DFT results

DD-RSH-CAM run on tetragonal barium metatitanate (P4mm), vanadium-for-Ba substitution (remark: the perfect host is probably unstable at 0 K) finished: nearest-neighbor V-O distance (charge state +3) = 1.53 Å, off-center displacement of V (charge state +3) = 1.26 Å, nearest-neighbor V-O distance (charge state +1) = 1.94 Å, off-center displacement of V (charge state +1) = 1.12 Å, nearest-neighbor V-O distance (charge state 0) = 2.00 Å, off-center displacement of V (charge state 0) = 0.88 Å